DFT results

Task: estimate the HSE06 ΔSCF on r2SCAN+rVV10 geometries result for a surface Al atom (bonded to 5 O, and to O of the adsorbate; 3.4 Å below the adsorbate-free surface's top heavy atom) beside intact adsorbed H2O on non-crystalline Al2O3 carrying 7.2 OH per nm² of surface (coverage 0.90 per nm²) (remark: one small patch, and a learned potential made the glass; the surface is metastable, as it has a lower form; its calibration, in a metal, may not carry over).
Answer: Al 2p3/2 XPS peak position on a binding-energy scale zeroed at the adsorbate-free surface's vacuum level and calibrated with one measured line 79.24 eV